{"formula": "tetragonal Sc4ZrNi5", "sg": "P4/mmm", "xc": "r2SCAN", "near-Fermi-level density of states (DOS, window half-width ≈ 0.2 eV) [states/eV per atom]": 0.751}
{"formula": "MgCdSSe", "sg": "Cm", "case": "(010) surface, 4.2 Å film", "xc": "PBEsol", "γ_surf [J/m²]": 0.38}
{"formula": "(11-20)-oriented trigonal HfNi2As2 surface", "sg": "P-3m1", "case": "5.9 Å film", "xc": "HISS", "near-Fermi-level density of states (DOS, window half-width ≈ 0.2 eV) [states/eV per atom]": 0.255}
{"formula": "(10-10)-oriented hexagonal Ni2Si surface", "sg": "P-62m", "case": "22.1 Å film", "xc": "r2SCAN", "near-Fermi-level density of states (DOS, window half-width ≈ 0.2 eV) [states/eV per atom]": 0.416}